Simulation summary

4H-SiC in P63mc, no. 186, Ti substitutional on Si paired with the N interstitial, in its lowest form at each charge by DD-r2SCAN (remark: not checked against measurements) -> lowest eigenvalue of the elastic dipole tensor in charge state 0 (positive for lattice expansion) 9.0 eV, second-largest principal component of the elastic dipole tensor for charge state 0 (positive if the defect expands the lattice) 18.6 eV, highest principal component of the elastic dipole tensor, P_max (charge state 0, positive for expansion of the host) 38.0 eV
baddeleyite-type HfO2, Al substitutional on Hf paired with a Ti substitutional on Hf, charge 0, spin 1/2, about C1 symmetry, nucleus: Ti with 7 O at 1.89 to 2.31 Å, part of the defect, 2.24 Å from the atom with the most spin by DD-PBE0 on HSE06 geometries (remark: a lower, rearranged state exists) -> ∫(ρ↑ − ρ↓) dV over the atom's Voronoi cell -0.021 electrons